crystal & system & functional & remark & result \\
\hline
hydroxylated (0001) surface of α-quartz SiO2 with 9.7 geminal Si-OH groups per nm² & etch step (*O)2SiF2 + HBr(g) → (*O)SiBrF2 + *OH (HBr breaking the Si-O back bond), 1.44 nm² supercell & HSE06-D3(BJ)//r²SCAN+rVV10 with a ωB97M-V cluster correction & not checked against measurements & adsorption energy before reaction (negative if bound) -0.51 eV; reaction energy (from the separated reactants to the product) 0.73 eV \\
Si0.5Ge0.5(100)-(2×1):Cl (one Cl per dimer atom) & etch step (*Ge)2SiCl2 + HCl(g) → (*Ge)SiCl3 + *GeH (HCl breaking the Si-Ge back bond; once the site has reacted with 1 Cl2), Si site with initial bond lengths Si-Cl 2.03, 2.09 Å and Si-Ge 2.37, 2.43 Å, breaking the 2.37 Å bond, 1.22 nm² cell & r²SCAN+rVV10 & not checked against measurements; includes the strain of a crowded layer; one random arrangement of the alloy & adsorption energy before reaction (negative if bound) -0.20 eV; reaction energy (from the separated reactants to the product, at the best site found) -1.05 eV \\
OH-terminated β-Ga2O3(010) with 5.8 terminal OH/nm² plus 5.8 bridging OH/nm² & reaction O-H* + Si2Cl6 → O-Si(SiCl3)Cl2* + HCl (first ligand exchange; SiCl3 = trichlorosilyl), surface cell area 1.37 nm² & ωB97M-V//r²SCAN+rVV10 & not checked against measurements & adsorption energy before reaction (negative if bound) -1.03 eV; reaction energy (from the separated reactants to the separated products) -0.98 eV; reaction energy (from the separated reactants to the adsorbed products, before desorption) -1.24 eV; desorption energy of the gaseous product 0.26 eV \\
Ru(0001) surface, no adsorbates or surface termination groups & reaction O2 → O* + O* (dissociative adsorption), surface cell area 1.01 nm² & r²SCAN+rVV10 & not checked against measurements & adsorption energy before reaction (negative if bound) -2.28 eV; reaction energy (from the separated reactants to the product) -5.27 eV; reaction energy (from the separated reactants to the product, at the best site found) -6.04 eV \\
GaAs (110) surface, otherwise clean & reaction H2(g) + CH3* → H* + CH4(g) (exchange with a surface group; the molecule's H atom bonds to the surface group's C atom, and the rest of the molecule stays on the surface) at a surface Ga atom, neighbouring As atom carrying H, lateral cell area 1.35 nm² & RPBE//r²SCAN+rVV10 & not checked against measurements & adsorption energy before reaction (negative if bound) 0.07 eV; reaction energy (from the separated reactants to the separated products) -0.25 eV; reaction energy (from the separated reactants to the adsorbed products, before desorption) -0.09 eV; desorption energy of the gaseous product -0.16 eV \\
H-covered Si(001)-2×1, strained by +3.0% in its plane & reaction GeH4(g) + H* → GeH3* + H2(g) (exchange with a surface group; the two bonds swap partners) at a surface Si atom, 2.51 nm² cell & HSE06-D3(BJ)//r²SCAN+rVV10 with a CCSD(T) cluster correction & not checked against measurements & adsorption energy before reaction (negative if bound) -0.28 eV; reaction energy (from the separated reactants to the separated products) -0.29 eV; reaction energy (from the separated reactants to the adsorbed products, before desorption) -0.31 eV; desorption energy of the gaseous product 0.02 eV \\
AlN(10-10), outermost Al atoms each bonded to one NH2, outermost N atoms each bonded to one H & reaction N-AlMe2* + H → N-AlMe* + CH4 (ligand's removal by a hydrogen atom; following N-H* + AlMe3 → N-AlMe2* + CH4; the grafted Al is bonded to one N and one NH2 of the surface), surface cell area 0.93 nm² & HSE06-D3(BJ)//r²SCAN+rVV10 & not checked against measurements & adsorption energy before reaction (negative if bound) -0.13 eV; reaction energy (from the separated reactants to the separated products) -1.18 eV; reaction energy (from the separated reactants to the adsorbed products, before desorption) -1.35 eV; desorption energy of the gaseous product 0.17 eV \\
β-Si3N4(0001) with OH and NH coverages of 6.0 and 6.0 nm⁻² & etch step (*N)SiF3 + H2O(g) → *NH + SiF3(OH)(g) (H2O breaking the last Si-N back bond; once the site has reacted with 2 HF), 1.50 nm² supercell & RPBE//r²SCAN+rVV10 & not checked against measurements; the surface is metastable, as it has a lower form & adsorption energy before reaction (negative if bound) -0.15 eV; reaction energy (from the separated reactants to the separated products) -0.79 eV; reaction energy (from the separated reactants to the adsorbed products, before desorption) -0.95 eV; desorption energy of the gaseous product 0.15 eV \\
otherwise H-covered 4H-SiC(000-1) with bilayer steps & reaction GeH4(g) → GeH3* + H* (dissociative adsorption; GeH3 goes to the C atom and H to the Si atom) at an atom of a step's edge and the lower terrace's nearest (bare Si and bare C), 2.62 nm² cell & HSE06-D3(BJ)//r²SCAN+rVV10 & not checked against measurements & adsorption energy before reaction (negative if bound) -0.38 eV; reaction energy (from the separated reactants to the product) -3.09 eV; reaction energy (from the separated reactants to the product, at the best site found) -3.95 eV \\
bare amorphous HfO2 & etch step *HfCl + *O + HCl(g) → *HfCl-Cl + *O-H (HCl splitting its H-Cl bond; once the site has reacted with 1 HCl), 1.19 nm² cell & RPBE//r²SCAN+rVV10 & not checked against measurements; one patch of a glass that a learned potential made & adsorption energy before reaction (negative if bound) 0.05 eV \\
bare GaN(0001)-2×2 surface with Ga adatoms & reaction GaCl3(g) → GaCl2* + Cl* (dissociative adsorption; GaCl2 goes to the Ga adatom and Cl to the Ga rest atom) at an adatom and the nearest rest atom (bare Ga and bare Ga), surface cell area 1.05 nm² & HSE06-D3(BJ)//r²SCAN+rVV10 & not checked against measurements & adsorption energy before reaction (negative if bound) -3.45 eV; reaction energy (from the separated reactants to the product) -3.87 eV \\
hydroxylated α-Al2O3(0001), with 15.3 bridging OH per nm² & reaction O-H* + Hf(NEt2)4 → O-Hf(NEt2)3* + HNEt2 (first ligand exchange), 1.37 nm² cell & ωB97M-V//r²SCAN+rVV10 & not checked against measurements & adsorption energy before reaction (negative if bound) -1.32 eV; reaction energy (from the separated reactants to the separated products, at the best site found) -2.20 eV; reaction energy (from the separated reactants to the adsorbed products, before desorption) -0.66 eV \\
bare Cu(111) & reaction B2H6 → H* + B2H5* (dissociative adsorption), 0.88 nm² cell & RPBE//r²SCAN+rVV10 & not checked against measurements & adsorption energy before reaction (negative if bound) 0.50 eV; reaction energy (from the separated reactants to the product) 0.48 eV; reaction energy (from the separated reactants to the product, at the best site found) 0.44 eV \\
Co(0001) surface, no adsorbates or surface termination groups & reaction MoF6 → MoF5* + F* (dissociative adsorption), surface cell area 0.84 nm² & rev-vdW-DF2//r²SCAN+rVV10 & not checked against measurements & adsorption energy before reaction (negative if bound) -1.21 eV; reaction energy (from the separated reactants to the product) -1.28 eV; reaction energy (from the separated reactants to the product, at the best site found) -1.06 eV \\
Ge(111):H (1 H per top Ge) & etch step (*Ge)3GeF + HF(g) → (*Ge)2GeF2 + *GeH (HF breaking the Ge-Ge back bond), 1.25 nm² supercell & rev-vdW-DF2//r²SCAN+rVV10 & not checked against measurements & adsorption energy before reaction (negative if bound) -0.44 eV; reaction energy (from the separated reactants to the product) 0.34 eV \\
clean Si(001) 2×1 & reaction GeH4(g) → GeH3* + H* (dissociative adsorption; GeH3 goes to the P atom and H to the Si atom) at the two atoms of one dimer (bare Si and bare P), surface cell area 2.36 nm² & HSE06-D3(BJ)//r²SCAN+rVV10 & not checked against measurements; its electronic state is in doubt & adsorption energy before reaction (negative if bound) -0.18 eV; reaction energy (from the separated reactants to the product) -1.72 eV \\